{"formula": "P2₁/c MoO₂(010) on a Fm3̄m ThN(111) substrate", "xc": "r2SCAN+rVV10", "separation work [J m⁻²]": 3.45, "shortest nearest-neighbor distance across the interface [Å]": 2.14, "Φ(MoO₂) − Φ(ThN) [eV]": 2.40}
{"formula": "CuZn(110) bonded to B-terminated TiB₂(0001)", "xc": "r2SCAN+rVV10", "ideal work of separation (W_sep) [J m⁻²]": 3.76, "work of adhesion Wad (at most 2γ_metal) [J m⁻²]": 3.23, "equilibrium contact angle [deg]": 0, "equilibrium interfacial distance d0 [Å]": 1.86}